DFT-r2SCAN predicts that Ga1 In6 Mg2 in #12 has an In 5s PDOS at E_F (states/eV/In atom) of 0.13, an In 5p PDOS at E_F (states/eV/In atom) of 0.29, a Ga 4s PDOS at E_F (states/eV/Ga atom) of 0.15 and a Ga 4p PDOS at E_F (states/eV/Ga atom) of 0.33.
DFT-r2SCAN predicts that Ga2 In1 in #74 has an In 5s PDOS at E_F (states/eV/In atom) of 0.13, an In 5p PDOS at E_F (states/eV/In atom) of 0.26, a Ga 4s PDOS at E_F (states/eV/Ga atom) of 0.069 and a Ga 4p PDOS at E_F (states/eV/Ga atom) of 0.33.
DFT-r2SCAN gives In2 Sc5 Zr1 in #55 a Sc 3d PDOS at E_F (states/eV/Sc atom) of 0.77, a Zr 4d PDOS at E_F (states/eV/Zr atom) of 0.84, an In 5s PDOS at E_F (states/eV/In atom) of 0.010 and an In 5p PDOS at E_F (states/eV/In atom) of 0.25.
r²SCAN+rVV10 gives Mn1 Si1 Te3 in #148 a Mn 3d PDOS at E_F (states/eV/Mn atom) of 0.29, a Si 3p PDOS at E_F (states/eV/Si atom) of 0.062, a Te 5s PDOS at E_F (states/eV/Te atom) of 0.007 and a Te 5p PDOS at E_F (states/eV/Te atom) of 0.48.